DFT results

[r2SCAN meta-GGA] CaPdAlGe in R3m, No. 160: mass density = 4.893 g/cc, mean nearest-neighbor separation = 2.666 Å, lattice constant a = 4.270 Å, lattice constant c = 15.87 Å, average of the 3 shortest interatomic distances from the Al site = 2.470 Å
[r2SCAN meta-GGA] Rh2Al3 in P-3m1: mass density = 6.236 g/cc, mean nearest-neighbor separation = 2.500 Å, lattice constant a = 4.160 Å, lattice constant c = 5.094 Å, average Al-site bond length (first coordination sphere) = 2.713 Å
[r2SCAN meta-GGA] AgCu2Bi4 in R-3m, No. 166: mass density = 10.31 g/cc, mean nearest-neighbor separation = 2.804 Å, lattice constant a = 4.545 Å, lattice constant c = 28.92 Å, average Bi-site bond length (first coordination sphere) = 2.937 Å
[r2SCAN meta-GGA] Y2IrPd3 in R-3m, No. 166: mass density = 10.38 g/cc, mean nearest-neighbor separation = 2.827 Å, lattice constant a = 5.330 Å, lattice constant c = 13.44 Å, average of the 6 shortest interatomic distances from the Pd site = 2.682 Å